DFT results

1. wurtzite gallium mononitride, Rh atom occupying a Ga lattice site (Rh_Ga), charge -1, spin 3/2, about C3v symmetry, nucleus: Ga with 4 N at 1.95 Å, 5.19 Å from the atom with the most spin: PBEsol on HSE06 geometries nuclear quadrupole coupling constant (NQCC) of gallium-69 -0.64 MHz, Voronoi atomic spin population ρ 0.004 electrons